| Compound | Symmetry | Functional | Remark | Energy of mixing from GeSi2N4 and HfSi2N4 in the I-42d structure [meV/atom] |
|---|---|---|---|---|
| HfGeSi4N8 | I-4, no. 82 | SCAN | doubtful: it includes the strain energy of another functional's geometry | 59.38 |